[RPBE//rev-vdW-DF2] ligand-release step Mo((CH3)3CN)2(N(CH3)2)2_ads → Mo((CH3)3CN)(N(CH3)2)2_ads + (CH3)3CN_ads on Zn-precovered Mo(110) (14.3 Zn per nm²), in-plane cell area 1.75 nm² (remark: it binds differently on the clean surface): ΔE_a,app (covered − clean), with gas-phase reference states = 4.36 eV
[optB88-vdW//rev-vdW-DF2] the reaction CH3OH* → CH2OH* + H* on Ru(0001) precovered with 2.5 acac per nm², 1.59 nm² cell, acac: acetylacetonate (remark: the same calculation in rev-vdW-DF2 missed its lab check on clean surfaces' barriers; the barrier may be too high, as the path starts above the reactants' lowest state; the clean surface's cell may differ in width): ΔE_a,app (covered − clean), with gas-phase reference states = 0.18 eV
[optB88-vdW//rev-vdW-DF2] reaction Rh(acac)(cod)* → Rh(CH3C(O)CHC(CH2)O)(cod)* + H* on Rh(211) precovered with 11.2 H per nm², 1.78 nm² cell, acac: acetylacetonate, cod: 1,5-cyclooctadiene (remark: the same calculation in rev-vdW-DF2 missed its lab check on clean surfaces' barriers; the clean surface was searched harder than the layer; it binds differently on the clean surface): ΔE_a,app (covered − clean), with gas-phase reference states = 1.32 eV